{"compound": "rhombohedral IrCo2NiGa4", "space_group": "No. 166", "method": "PET-OMat-S (machine-learned potential)", "remark": "without LO-TO splitting", "ω_max(Γ) [cm^-1]": 215}
{"compound": "monoclinic Bi2As2Se4TeS", "space_group": "No. 10", "method": "rev-vdW-DF2", "remark": "doubtful: the gap is so narrow that the bands may be inverted", "harmonic average of the effective mass of holes over crystal directions [m0]": 0.240}
{"compound": "TiNb3CN3", "space_group": "Pm-3m", "system": "neutral C vacancy, 32-atom cell, from the pure elements", "method": "GGA-PBEsol", "remark": "doubtful", "formation energy [eV]": -0.21}
{"compound": "Zr8Zn2CdInC4", "space_group": "Imm2", "method": "r²SCAN", "enthalpy of formation [eV/atom]": -0.69}